Simulation summary

Calculations on RhNiP (space group P-62m, #189) with r²SCAN yield an optical absorption per unit volume of a small spherical particle in water between 400 and 700 nm of 14 μm²/μm³ and an optical absorption per unit volume of a small spherical particle in water between 700 and 1350 nm of 3.9 μm²/μm³. Calculations on Sn₂CuCa₈ (space group C2/m, #12) with r²SCAN yield an elastic stiffness constant C11 of 42.8 GPa, an elastic stiffness constant C12 of 22.5 GPa, an elastic stiffness constant C13 of 13.9 GPa, an elastic stiffness constant C22 of 58.8 GPa, an elastic stiffness constant C23 of 21.0 GPa and an elastic stiffness constant C33 of 43.4 GPa. Calculations on LaNiRhSi2 (space group P4/nmm) with r²SCAN yield a La 5d orbital occupancy per atom of 2.3, a DOS-weighted average of E − EF over occupied La 5d states of -2.98 eV, a La 4f orbital occupancy per atom of 0.2, a DOS-weighted average of E − EF over occupied La 4f states of -2.10 eV, a Ni 3d orbital occupancy per atom of 8.8 and a DOS-weighted average of E − EF over occupied Ni 3d states of -2.27 eV. With HSE, we obtain for CuCoAlSe4 (space group P4122) a calculated energy band gap of 0.00 eV. With r²SCAN, we obtain for ZnCaO₂ (space group Pnma, #62) a shear elastic modulus of 63.6 GPa, a Young's modulus of elasticity of 160 GPa, a Poisson's ratio of 0.26, a ρ of 4.80 g/cm^3, a B of 107 GPa and a universal anisotropy index A^U of 0.54. Calculations on Zn₃Pt₂Sc₃ (space group P-62m, #189) with r²SCAN yield a hyperbolic spectral bandwidth Δ(ħω) of 0.00 eV and a mean imaginary part of the interband dielectric function from 800 to 2500 nm of 52. Calculations on C5H12ClNO (space group P21/c) with r2SCAN+rVV10 yield a Bader partial charge averaged over C sites of 0.17 e, a Bader partial charge averaged over H sites of 0.16 e, a Bader partial charge averaged over O sites of -1.28 e, a Bader partial charge averaged over N sites of -1.11 e and a Bader partial charge averaged over Cl sites of -0.33 e. Calculations on UCs₂OBr₅ (space group I4mm, #107) with r2SCAN+U yield a ⟨V_Bader⟩(Cs) of 41.0 Å^3, a ⟨V_Bader⟩(U) of 18.5 Å^3, a ⟨V_Bader⟩(O) of 21.7 Å^3 and a ⟨V_Bader⟩(Br) of 41.0 Å^3. With r2SCAN+U+rVV10, we obtain for MnH₂Br₆ (space group C2/c, #15) a magnetization M of 0.33 Bohr magnetons per atom. With r2SCAN+rVV10, we obtain for C₂₂H₂₇Cl₂NSn (space group C2, #5) a m*_DOS (electrons) of 8.8 m_e, an electron effective density of states (Nc) at room temperature of 6.6e+20 cm^-3, a CB1–CB2 separation of 0.06 eV, an effective hole mass of 8.8 m_e, a m*_DOS,h of 12 m_e and a hole effective density of states (Nv) at room temperature of 1e+21 cm^-3. With r²SCAN, we obtain for Ir₂LaGeAs (space group P4/nmm, #129) a Ge 4s orbital occupancy per atom of 1.4, a DOS-weighted average of E − EF over occupied Ge 4s states of -9.51 eV, a Ge 4p orbital occupancy per atom of 2.8, a DOS-weighted average of E − EF over occupied Ge 4p states of -3.98 eV, an As 4s orbital occupancy per atom of 1.5 and a DOS-weighted average of E − EF over occupied As 4s states of -12.12 eV. With r2SCAN+rVV10 shifted to the HSE06 gap, we obtain for SnCdAg₂Br₆ (space group R3, #146) a n∞ of 2.21, a high-frequency dielectric constant of 4.88, a refractive index at a wavelength of 589 nm of 2.33, an optical birefringence (λ → ∞) of 0.006, a birefringence at 589 nm of 0.010 and an Abbe no. of 12. With r2SCAN+rVV10, we obtain for C₁₄H₁₂MnNO₃ (space group P-1, #2) a bulk modulus of 12 GPa. With r²SCAN, we obtain for Au₆TiSc (space group Pmm2, #25) an EFG tensor eigenvalue Vzz for Sc of 0.60 ×10²¹ V/m², a Sc-site field-gradient asymmetry parameter of 0.46, a magnitude of e²qQ/h at the Sc site of 3.18 MHz, a highest-frequency Sc NQR line of 0.666 MHz, an EFG tensor eigenvalue Vzz for Ti of -1.56 ×10²¹ V/m² and a Ti-site field-gradient asymmetry parameter of 0.06. Calculations on Ti₂CsCl₇ (space group P2/c, #13) with r2SCAN+U+rVV10 shifted to the HSE06 gap yield a RI at 589 nm (27° from the c axis) of 1.87, a refractive index nb at 589 nm of 1.90 and a refractive index at 589 nm in a direction 25° from the a axis of 1.99. With r²SCAN, we obtain for Ga₄AuSr₂Ge₃ (space group P-4m2, #115) an ε′(633 nm) of -4.6 and an imaginary permittivity ε″ at 633 nm of 28. With r²SCAN, we obtain for Pd6Au5Sb (space group Immm) a L* of 81, a CIELAB a* (+ red, − green) of 1, a b* value of 7 and a chroma (C*ab) of 7. Calculations on CaP₆N₁₂H₄ (space group Cmce, #64) with r²SCAN yield a pressure coefficient of the band gap dE_g/dP of 39.4 meV/GPa, a calculated bandgap volume deformation potential αV of -4.03 eV, a calculated aV (lowest direct gap) of -4.03 eV and a B of 102 GPa. Calculations on RbC2N2I3 (space group Pmmn) with r2SCAN+rVV10 shifted to the HSE06 gap yield a n∞ of 1.95, a high-frequency dielectric constant of 3.79, a refractive index at a wavelength of 589 nm of 2.02, an optical birefringence (λ → ∞) of 0.635, a birefringence at 589 nm of 0.738 and an Abbe no. of 17. With r²SCAN, we obtain for SnTa₂Hf (space group P2₁/m, #11) a ρ of 13.6 g/cm^3. With r2SCAN+U, we obtain for TiAmSiO₅ (space group Cc, #9) a maximum integrated spin magnetization within an atomic sphere of 5.66 Bohr magnetons, a splitting between spin-up and spin-down bands averaged over the top 1 eV of filled states of 0.017 eV and an avg. spin splitting (CBM to CBM + 1 eV) of 0.025 eV. With r²SCAN, we obtain for T-Al₁₈Mn₂Mg₃ a shear elastic modulus of 48.3 GPa, a Young's modulus of elasticity of 121 GPa, a Poisson's ratio of 0.25, a ρ of 2.98 g/cm^3, a B of 82.0 GPa and a universal anisotropy index A^U of 0.03. Calculations on NiEr₂BaO₅ (space group Immm, #71) with r2SCAN+U yield an elastic stiffness constant C44 of 65.2 GPa, an elastic stiffness constant C55 of 108 GPa and an elastic stiffness constant C66 of 48.9 GPa. Calculations on PbBaNa₂Sb₂ (space group Pmc2₁, #26) with r2SCAN+rVV10 yield a centroid of the occupied Sb 5s PDOS (E_VBM = 0) of -8.63 eV, a Sb 5p orbital occupancy per atom of 4.3 and a centroid of the occupied Sb 5p PDOS (E_VBM = 0) of -1.77 eV.